Computed values

MoPtS$_{4}$ (Pm) was studied in r2SCAN+rVV10, where its crystal density equals 6.07 g/cm³, its E$_{hull}$ (compound itself excluded from the hull) equals 131 meV atom⁻¹ and its cohesive energy of the solid equals 4.66 eV atom⁻¹.
Within DFT (r2SCAN), Ru$_{3}$U$_{2}$NiMg$_{3}$SbO$_{20}$ (Cmm2) is found to have a crystal density of 6.61 g/cm³, an E$_{hull}$ (compound itself excluded from the hull) of 17 meV atom⁻¹ and a cohesive energy of the solid of 5.43 eV atom⁻¹.
Ir$_{2}$AsO$_{5}$ (P$\bar{1}$) was studied in r2SCAN+rVV10, where its crystal density equals 9.22 g/cm³, its E$_{hull}$ (compound itself excluded from the hull) equals 127 meV atom⁻¹ and its cohesive energy of the solid equals 4.99 eV atom⁻¹.
Within DFT (r2SCAN), CdMgCu$_{2}$O$_{4}$ (C2/m) is found to have a crystal density of 6.28 g/cm³, an E$_{hull}$ (compound itself excluded from the hull) of 79 meV atom⁻¹ and a cohesive energy of the solid of 4.11 eV atom⁻¹.